Simulation summary

compound, system, theory, remark, gallium-69 contact hyperfine constant [MHz], Ga-69 dipolar hyperfine constant A_dip (A∥ = A_iso + 2A_dip) [MHz]
GaN, "Mn at the Ga position next to a N interstitial, charge +1, spin 2, about Cs symmetry, nucleus: Ga with 4 N at 1.90 to 2.01 Å, 3.44 Å from the atom with the most spin, mean of 2 alike", HSE06, a state with opposed spins is lower; not HSE06's ground state; the isotropic part lacks core polarization, 17.1, 5.27
monoclinic Ga2O3, "Be at the Ga position next to an interstitial H atom, charge +1, spin 1/2, on the Ga site with 4 O at a mean 1.84 Å, about C1 symmetry, nucleus: Ga with 4 O at 1.83 to 1.87 Å, 3.23 Å from the atom with the most spin", PBEsol on HSE06 geometries, the isotropic part lacks core polarization, -28.9, 0.85